Calculated properties

As measured, Mg2SiO4 (Fd-3m) has a = 8.09 Å (spinel). With HSE06, we obtain for Mg2SiO4 (space group Fd-3m) a lattice constant a of 8.060 Å.
With r2SCAN, we obtain for zinc replacing scandium in B1 scandium monoselenide (1/16 substitution) a density of states within about 0.4 eV of the Fermi level of 0.576 states/eV per atom.
With HSE06, we obtain for Ge substituting for P in Al2PBi (space group I-42d) (1 in 8) a calculated widest gap near the Fermi level of 1.157 eV and a calculated gap between filled and empty levels of 0.000 eV.
Calculations on Fe₄ZnGa (100) (space group C2/m) (14.0 Å slab) with WC yield a work function of 3.87 eV.
Calculations on a neutral vacant fluorine site in barium hexafluorostannate (space group Fm-3m) (32-atom simulation cell) with r2SCAN yield a net spin moment of the cell of 1.001 μB and a largest spin moment on one atom of 0.367 μB.
With optB88-vdW, we obtain for LiMoOsAl (space group F-43m) a density of states within about 0.4 eV of the Fermi level of 0.231 states/eV per atom.
With optB86b-vdW, we obtain for nickel replacing cobalt (site 4 of 4) in Mo₂Ru₃Co₂ (space group P3m1) (25% Ni substitution) (remark: doubtful) a density of states within about 0.4 eV of the Fermi level of 1.106 states/eV per atom, a spin polarisation near the Fermi level of -8.85 %, a net spin moment of the cell of 2.028 μB and a largest spin moment on one atom of 1.601 μB.
With r2SCAN, we obtain for Mg₆STe₃Se₂ (space group C2/m) a shear modulus (Hill average) of 36.71 GPa, a Young's modulus (Hill average) of 90.54 GPa, an energy of mixing from Mg6SSe5 and Mg6STe5 in the C2/m structure of 20.97 meV/atom, a Poisson's ratio (Hill average) of 0.233, a longitudinal speed of sound in a polycrystal of 4.930 km/s and a transverse speed of sound in a polycrystal of 2.908 km/s.
Calculations on Si substituting for Ga in YPt4GaAl2 (space group R-3m) (1 in 4) with PBEsol (remark: doubtful) yield a substitution energy of -0.13 eV.
Calculations on Pt4Sn3GeSe4 (space group P1) with rMS-RPBEl (remark: doubtful: it includes the strain energy of another functional's geometry) yield a formation energy of -0.51 eV per atom.
Calculations on Ag4SnSiS2Te4 (space group Cm) with PET-OMAD-S (machine-learned potential) yield a transverse speed of sound in a polycrystal of 1.398 km/s and an elastic Debye temperature of 155.9 K.
With PBEsol, we obtain for Ti₃Nb₂C₄ (001) (space group C2/m) (19.6 Å slab) a work function of 3.49 eV.
Calculations on SrCaTi₂O₆ (100) (space group I-42m) (8.1 Å slab) with PBEsol yield a surface energy of 1.07 J/m².
With PBEsol, we obtain for arsenic replacing germanium (next to 1 Al, 3 Mg and 3 Y) in MgYAlGe₂ (space group P3m1) (1/12 substitution) (remark: doubtful) a density of states within about 0.4 eV of the Fermi level of 0.184 states/eV per atom.
With r2SCAN, we obtain for Pd3Ni7 (space group C2/m) a shortest distance between two atoms of 2.517 Å.
Calculations on calcium replacing barium in trigonal barium disilicide (11.1% Ca substitution) with PBEsol yield a density of states within about 0.4 eV of the Fermi level of 0.356 states/eV per atom.
Calculations on mercury replacing aluminum in Al₂C (space group P6₃/mmc) (1/36 substitution) with r2SCAN yield a lattice constant a of 3.143 Å, a lattice constant c of 9.341 Å, a mean distance from the doped site to its 3 nearest neighbours of 2.460 Å and a change in volume per atom of 1.481 %.
Calculations on Na₃BrI₂ (space group I4/mmm) with PBEsol yield a shear modulus (Hill average) of 9.88 GPa, a Young's modulus (Hill average) of 25.06 GPa, an elastic constant C11 of 30.44 GPa, an elastic constant C12 of 15.22 GPa and an elastic constant C13 of 8.21 GPa.
Calculations on CoGa₂Al₆ (10-10) (space group P-62m) (5.9 Å slab) with HSE03 (remark: doubtful) yield a work function of 4.38 eV.
Calculations on Ag₂V₂TiS₆ (space group C2/m) with PBEsol yield a volume of 18.7 Å³ per atom.
With optB88-vdW, we obtain for the (110) surface of NbPd2 (space group I4/mmm) (7.1 Å film) (remark: doubtful: it includes the strain energy of another functional's geometry) a surface energy of 1.87 J/m².
With r2SCAN+D3(BJ), we obtain for Y₅PtSe₄ (space group I4/mmm) (remark: doubtful: it includes the strain energy of another functional's geometry) a formation energy of -1.92 eV per atom.
Calculations on the (101) surface of Ca5PdAg4 (space group P4/mmm) (7.1 Å film) with HSE06 yield a calculated band gap of 0.00 eV.
Calculations on a neutral molybdenum antisite on the titanium site in TiTa₃Mo₄ (space group P4/mmm) (supercell size: 32 atoms, reference: pure elements) with r2SCAN yield a formation energy of -0.29 eV.